Calculated properties

Crystal & Space group & System & Method & Longest Ni–X distance (X = first-shell neighbor) [Å] & Strain component in the direction normal to (100) [%] \\
\hline
monoclinic Co₃NiCu₄ & C2 & (100) biaxial strain, ε = -0.5% & DFT-PBEsol & 2.505 & 0.321 \\